DFT results

* Janus monolayer of SnS-type SiGeTe2 with the SiTe half above and the GeTe half below, polar displacement along the cell diagonal, own relaxed lattice: r2SCAN+rVV10 (remark: not checked against measurements; the gap closes away from the polar form, so it's sensitive to the k-mesh; the gap closes, so it's sensitive to the k-mesh) energy difference ΔE relative to the polar phase 31.46 meV per 4-atom cell
* Ga vacancy near the pseudomorphic Al0.5Ga0.5N/GaN(0001) interface, 6.2 Å into GaN from interface 1, Ga-face GaN (0001) / Al0.5Ga0.5N, 4-fold N coordination: HISS (remark: one site in one model; a metastable level in HSE06; a broken-symmetry spin state; the same calculation in HSE06 missed its lab check) Et − Ev (+1/0), GaN 1.26 eV
* Ag(111) surface carrying 1.2 adsorbed bromine atoms per nm², with no termination before adsorption, 0.86 nm^2 surface supercell: rev-vdW-DF2//r2SCAN+rVV10 (remark: r2SCAN+rVV10 missed its lab check on level shifts) φ 5.02 eV, Φ(modified) − Φ(unmodified) 0.28 eV
* single-layer SnSe with the SnS-type structure, at -2% strain along the zigzag axis with the other axis held, in a form that is relaxed from a start with the two planes slid opposite ways, and the metals close together between the chalcogens, on the polar form's lattice: PBEsol (remark: not checked against measurements; it has no polar well) energy difference ΔE relative to the polar phase 288.66 meV per 4-atom cell
* P42/nmc tetragonal ZrO2 containing 6.25% calcium and 12.5% tantalum on the metal sites, fully relaxed, single Zr26Ta4Ca2O64 SQS: r2SCAN+rVV10 (remark: not checked against measurements) shortest cell edge in the pseudocubic setting 5.078 Å, intermediate pseudo-cubic cell parameter 5.089 Å, max(apc, bpc, cpc) 5.208 Å
* the gas-phase dissociative ionization e⁻ + PH(NEtMe)2 → PH(NEtMe)⁺ + NEtMe + 2 e⁻: ωB97M-V//ωB97X-D3(BJ) (remark: not checked against measurements) thermodynamic energy threshold E_thr at 0 K 9.38 eV
* the aqueous cleavage of the Al-O bond of Al(OH)F(H2O)-OAl(OH)2(H2O) (a cluster model of Al2O3) by water, 3 further explicit waters, in pure water, hydrolysis: PBE0-D3(BJ)/SMD//B3LYP-D4 (remark: this method missed its lab check; the change with temperature is unreliable; the metal has fewer neighbors than in many solids, so may react far more easily than its film; the metal may hold too few waters; ωB97M-V's barriers on metals are below measured ones; forms with a further bridge, which can be much lower, were left out) base-10 logarithm of the per-bond Eyring rate (s⁻¹) in neat water at 80 °C 7.6
* hexagonal MoP (molybdenum phosphide) (P-6m2), isolated 0.65 nm thick (11-20) slab, 4 atomic layers thick, top surface covered by an ordered fluorine overlayer at 5.6 atoms nm⁻²: r2SCAN F height above the topmost atom of the film 1.54 Å, smallest F adatom–Mo nearest-neighbour separation 1.88 Å
* SiH2CH3 adsorbed on Co/Si-terminated CoSi(100) precovered with 1.3 iPr-amd per nm², 1.56 nm² cell, iPr-amd: N,N'-diisopropylacetamidinate: RPBE//rev-vdW-DF2 (remark: the same calculation in rev-vdW-DF2 missed its lab check on clean surfaces) energy of formation from CH4(g), SiH4(g) and H2(g) -0.02 eV
* α-quartz SiO2 (P3221), S on O's site next to Sn on Si's site, charge +1, spin 1/2, about C1 symmetry, nucleus: O with 2 Si at 1.62 to 1.63 Å, 3.02 Å from the atom with the most spin: r2SCAN on HSE06 geometries (remark: in a test radical the isotropic part was over 25% off the all-electron value) ¹⁷O isotropic hyperfine coupling constant -18.9 MHz, ¹⁷O anisotropic HFCC A_aniso (A∥ = A_iso + 2A_aniso) -6.72 MHz
* perovskite SrZrO3 supercell of 8 formula units with 1 Zr replaced by In and 1 H added interstitially, most stable configuration found, fully relaxed, P1 symmetry, pseudocubic a ≤ b ≤ c: PBEsol (remark: the same calculation in PBEsol on the r2SCAN+rVV10 structure missed its lab check) ε∞,aa 4.59, b-axis optical permittivity 4.58, optical dielectric constant along the c axis 4.52
* rutile titanium dioxide, F-F pair (F_O–F_O), charge 0, spin 1, about C2 symmetry, nucleus: Ti with 6 O at 2.00 to 2.03 Å, with the most spin, mean of 2 alike: PBEsol on HSE06 geometries Voronoi spin population of the atom 0.379 electrons
* amorphous In-Ga-Zn-O (In:Ga:Zn = 1:4:1), O atom (neighbours Ga at 1.83 Å (which has 4 O), Ga at 1.87 Å (4 O), In at 2.21 Å (6 O)), quenched sample no. 4, free of defects, convolved with a 1 eV broadening function, energies calibrated on the observed peak of ZnO: r2SCAN with a full core hole (remark: such values missed their lab check; a learned potential made the glass) O K-edge XANES onset energy at σ = 0.25 Mb 532.63 eV, O K-edge XAS centroid (528–548 eV) 538.55 eV, O K-edge XAS peak position (1st of 3 peaks) 533.7 eV, O K-edge XAS peak position (peak 2 of 3) 536.2 eV, O K-edge absorption peak energy (3rd of 3 peaks) 538.0 eV
* hydroxylated monoclinic-phase HfO2 (-111), OH site density 2.3 per nm² terminal plus 2.3 per nm² bridging, reaction O-H* + WCl5 → O-WCl4* + HCl (first ligand exchange), periodic surface cell, 1.31 nm²: rev-vdW-DF2//r2SCAN+rVV10 (remark: not checked against measurements; a surface atom is also pulled from its site) ΔE_rxn from the separated reactants to the separated products, at the most favourable site found -2.04 eV
* BaF2(111) slab, ligand transfer F* + AlCl(CH3)2 → CH3* + AlFCl(CH3), which hands CH3 to a top Ba atom (originally bonded to 7 F), 1.48 nm^2 surface supercell: HSE06-D3(BJ)//r2SCAN+rVV10 (remark: not checked against measurements) adsorption energy E_ads prior to reaction, with negative values for exothermic adsorption -2.26 eV, net reaction energy including product desorption, relative to the separated reactants 1.15 eV, ΔE from separated reactants to adsorbed products, prior to desorption -1.26 eV, product desorption energy 2.42 eV
* a single Nb adatom on bare AlN(10-10), unreacted with the surface: r2SCAN+rVV10 (remark: this method missed its lab check) −E_ads, relative to the free atom (positive for stable adsorption) 3.73 eV
* Nb3Al (Pm-3n), free-standing 0.92 nm diameter [110] nanowire, 28 atoms per repeat, as Al7Nb21: RPBE on rescaled r2SCAN geometries (remark: this method missed its lab check on elements' work functions) electron work function 3.39 eV
* interstitial H near the interface of pseudomorphic Al0.25Ga0.75As on GaAs(001), 5.6 Å into the Al0.25Ga0.75As from interface 1, bonded to 1 As + 1 Ga at charge +1, bonded to 1 Al at charge -1: HSE06 (remark: one site in one model) H–Ga bond length, the shortest bond of the H atom, in charge state 0 1.671 Å
* reaction Rh(EtCp)(CO)2* → Rh(cyclo[C(CHCH3)CHCHCHCH])(CO)2* + H* on Rh(111) precovered with 10.2 H per nm², cell cross-section 1.57 nm^2: rev-vdW-DF2 (remark: this method missed its lab check on clean surfaces' barriers) intrinsic activation energy of the surface step, from the adsorbed reactant 0.56 eV, transition-state level on the energy profile, with the gas-phase reactant as zero -2.55 eV, change in transition-state energy from the clean surface, with both energies relative to the gas 0.30 eV
* Si(111):H with a single H on every topmost Si atom, S atom (bonded to 2 Si of the surface) of adsorbed atomic S, adsorbed at a surface density of 0.87 × 10¹⁴ per cm²: PBEsol ΔSCF on r2SCAN+rVV10 geometries (remark: its lab check passed, but had no case like this; at best metastable, as a reacted form is lower; a bond of the surface opens) EB(S 2p3/2) (adsorbate-free surface E_vac = 0, calibrated to one experimental line) 166.34 eV
* the gas-phase oxygen transfer Co(CH2CHCH2)(CO)2 + N2O → CoO(CH2CHCH2)(CO)2 + N2: ωB97M-V//ωB97X-D3(BJ) κ(Eckart, 100 °C) at the highest triplet-path TS 1.4, κ(Eckart, 200 °C) at the highest triplet-path TS 1.2, κ(Eckart, 300 °C) at the highest triplet-path TS 1.1, κ(Eckart, 400 °C) at the highest triplet-path TS 1.1
* initially clean Al(100) with 0.8 F atoms added per nm², recoil ejection of Al from the surface, kick along the outward normal to Al, 8 Al-Al and 1 Al-F bonds to the surface, 1.16 Å below the highest atom, 1.27 nm² cell at 0 K, one trajectory at 4.996 eV recoil: r2SCAN molecular dynamics Al rise (t = 81.45 fs) 3.51 Å, Al rise (t = 102.83 fs) 4.07 Å, Al rise (t = 125.72 fs) 4.56 Å
* cubic NbC (niobium carbide) (Fm-3m), Pt-on-Nb substitution, chemical-potential range limited by precipitation of the pure elements or by vacancies forming spontaneously, without other compounds as competing phases: optB86b-vdW on r2SCAN geometries (remark: not checked against measurements) solution energy of Pt under Nb-rich conditions, relative to bulk Pt 3.82 eV, solution energy of Pt under C-rich conditions, relative to bulk Pt 3.69 eV
* bixbyite In2O3 (Ia-3), Te on O's site, charge +1, spin 1/2, about C1 symmetry, nucleus: In with 6 O at 2.12 to 2.25 Å, 4.24 Å from the atom with the most spin: HSE06 (remark: this charge is never the stable one; the isotropic part lacks core polarization) smallest-magnitude principal value of the ¹¹⁵In hyperfine tensor 79.0 MHz, principal ¹¹⁵In hyperfine coupling constant of intermediate magnitude 79.6 MHz, A(¹¹⁵In) principal value (largest in magnitude) 97.4 MHz